DFT results

Zr0.938Ru0.062O2 in P21/c, random alloy | r2SCAN | mixing energy 26.3 meV/atom | interaction parameter 1.348 eV per shared site | net spin moment 0.04 μB/atom | density 5.83 g/cm³ | volume above Vegard's law 0.5 %